DFT results

formula, case, method, remark, "energy of the transition state less that on the clean surface, both relative to the gas [eV]"
the reaction Ru(cymene)(chd)* → Ru(cyclo[C(CH(CH2)(CH3))CHCHC(CH3)CHCH])(chd)* + H* on Ru(10-15) precovered with 5.9 CO per nm², "1.69 nm² cell, chd: 1,3-cyclohexadiene, cymene: p-cymene", r²SCAN+rVV10//rev-vdW-DF2, the same calculation in rev-vdW-DF2 missed its lab check on clean surfaces' barriers, 1.23